## Ge(111) surface with each topmost Ge atom bonded to one H atom, etch step (*Ge)3GeH + HBr(g) → (*Ge)3GeBr + H2(g) (HBr replacing H), lateral cell size: 1.25 nm²
transition-state theory on r²SCAN+rVV10 results
remark: this method missed its lab check on barriers
log10 of the reaction rate per free site in s⁻¹ from the gas phase at 1 Torr and 25 °C: -11.4
log10 of the reaction rate per free site in s⁻¹ from the gas phase at 1 Torr and 250 °C: -4.9
log10 of the reaction rate per free site in s⁻¹ from the gas phase at 1 Torr and 600 °C: -1.3
log base 10 of the per-second reaction rate constant of the adsorbed species at 25 °C: -3.9

## α-cristobalite SiO2(101) surface with 4.9 single silanols/nm², etch step (*O)3SiCl + Cl2(g) → (*O)2SiCl2 + *OCl (Cl2 breaking the Si-O back bond), lateral cell size: 1.63 nm²
transition-state theory on HSE06-D3(BJ)//r²SCAN+rVV10 with a ωB97M-V cluster correction results
remark: r2SCAN+rVV10 missed its lab check on barriers; a lower path may exist
log10 of the reaction rate per free site in s⁻¹ from the gas phase at 1 Torr and 25 °C: -51.1
log10 of the reaction rate per free site in s⁻¹ from the gas phase at 1 Torr and 250 °C: -28.5
log10 of the reaction rate per free site in s⁻¹ from the gas phase at 1 Torr and 600 °C: -16.2
log base 10 of the per-second reaction rate constant of the adsorbed species at 25 °C: -46.6
log base 10 of the per-second reaction rate constant of the adsorbed species at 250 °C: -21.7
log base 10 of the per-second reaction rate constant of the adsorbed species at 600 °C: -8.5

## mono-H-terminated Si(100)-(2×1) (one H bonded to each dimer atom), etch step (*Si)SiF3 + H2O(g) → *SiH + SiF3(OH)(g) (H2O breaking the last Si-Si back bond; once the site has reacted with 2 HF), in-plane supercell area: 1.18 nm2
transition-state theory on rev-vdW-DF2//r²SCAN+rVV10 results
remark: r2SCAN+rVV10 missed its lab check on barriers
log10 of the reaction rate per free site (s⁻¹) from the gas at 1 Torr and 25 °C: -18.6
log10 of the reaction rate per free site (s⁻¹) from the gas at 1 Torr and 250 °C: -9.7
log10 of the reaction rate per free site (s⁻¹) from the gas at 1 Torr and 600 °C: -4.8
log10 of the kinetic constant in s⁻¹ for the adsorbed molecule passing over the barrier at 25 °C: -11.9
log10 of the kinetic constant in s⁻¹ for the adsorbed molecule passing over the barrier at 250 °C: -1.9

## Si0.5Ge0.5(100) 2×1 with a single F bonded to each dimer atom, etch step F2(g) → F (on a further Ge) + F (on its neighbour Ge and a further Ge), with the surface's Ge-Ge parted (the first reaction of F2 near the Si-Ge back bond of (*Ge)(*Si)SiF2; once the site has reacted with 1 F2), Si centre initially coordinated by F at 1.59 and 1.59 Å, Si at 2.34 Å and Ge at 2.38 Å, 1.22 nm² supercell
transition-state theory on RPBE//r²SCAN+rVV10 results
remark: r2SCAN+rVV10 missed its lab check on barriers; another bond may react more easily; one random arrangement of the alloy; the saddle may be that of another motion
log10 of the reaction rate per free site (s⁻¹) from the gas at 1 Torr and 25 °C: -2.3
log10 of the reaction rate per free site (s⁻¹) from the gas at 1 Torr and 250 °C: 0.1
log10 of the reaction rate per free site (s⁻¹) from the gas at 1 Torr and 600 °C: 1.5

## β-Si3N4(0001) with 6.0 OH and 6.0 NH per nm², etch step (*N)2(*NH)Si(OH) + HCl(g) → (*N)(*NH)SiCl(OH) + *NH (HCl breaking the Si-N back bond (to *N)), 1.50 nm² cell
transition-state theory on HSE06-D3(BJ)//r²SCAN+rVV10 with a CCSD(T) cluster correction results
remark: r2SCAN+rVV10 missed its lab check on barriers; the surface is metastable, as it has a lower form
log10 of the reaction rate per free site in s⁻¹ from the gas phase at 1 Torr and 25 °C: -45.7
log10 of the reaction rate per free site in s⁻¹ from the gas phase at 1 Torr and 250 °C: -25.1
log10 of the reaction rate per free site in s⁻¹ from the gas phase at 1 Torr and 600 °C: -14.0
log base 10 of the per-second reaction rate constant of the adsorbed species at 25 °C: -40.8
log base 10 of the per-second reaction rate constant of the adsorbed species at 250 °C: -18.1
log base 10 of the per-second reaction rate constant of the adsorbed species at 600 °C: -6.0